Calculated properties

r²SCAN gives SrRuO₃ (monostrontium ruthenate) (space group P6₃mc, No. 186) (under 10 GPa) a near-Fermi-level density of states (DOS, window half-width ≈ 0.2 eV) of 0.669 states/eV per atom.
HISS+SOC predicts that In2Al3AsSb4 (space group R3m) (on the lattice of In2Ga3AsSb4) has a calculated lowest direct bandgap of 0.555 eV.
GGA-PBEsol gives Hf2ZrN2 (space group R3m) (at 2.5 GPa) an average volume per atom of 13.6 A^3/atom.
HSE predicts that ordered Pb₂MgSe₂.₅Te₀.₅ (space group P-3m1, No. 164) (under biaxial strain of -1.2% in the (11-20) plane) has a lattice strain perpendicular to the (11-20) planes of 1.026 %.
PBEsol+D3 gives B2 strontium monoxide (under 10 GPa) (remark: doubtful) a hole effective mass (harmonic mean over directions) of 0.639 m_e.
AM05 predicts that Al₅AuMoTa (space group Pmm2, No. 25) has a calculated E_gap of 0.00 eV.
GGA-PBEsol gives PrRhSi (space group P4/nmm) a heat of formation of -0.95 eV per atom.
MS-PBEl gives Al₂PtTi (space group P4/mmm, No. 123) a near-Fermi-level density of states (DOS, window half-width ≈ 0.2 eV) of 0.353 states/eV per atom and an average Fermi velocity of 4.285 10⁵ m/s.